Q: What does r2SCAN meta-GGA give for Ca₃Mg₂Ag₆ [Im3̄m, No. 229]?
A: The L* is 89, the CIE 1976 a* coordinate is 2, the CIELAB b* is 3 and the C* (CIELAB color) is 4.

Q: What does r2SCAN meta-GGA give for Rb3CaCd2F9 [P-3m1]?
A: The effective mass of holes in the a–b plane is 2.4 m_0 and the effective mass of holes in the c direction is 2.9 m_0.

Q: What does r2SCAN+rVV10 give for C₁₀H₅ClF₂N₂OS [P1̄, No. 2]?
A: The number of 2p electrons per carbon atom in filled states is 2.5, the VBM-referenced center of mass of the occupied C 2p partial DOS is -5.60 eV, the number of 1s electrons per hydrogen atom in filled states is 0.6, the VBM-referenced center of mass of the occupied H 1s partial DOS is -6.85 eV, the number of 2p electrons per oxygen atom in filled states is 4.6 and the VBM-referenced center of mass of the occupied O 2p partial DOS is -3.73 eV.

Q: What does r2SCAN meta-GGA give for Pt₄SnSb₃ [Pmm2, No. 25]?
A: The nearest-neighbour Pt–Pt distance is 2.75 Å, the dNN(Pt–Sb) is 2.75 Å and the dNN(Pt–Sn) is 2.77 Å.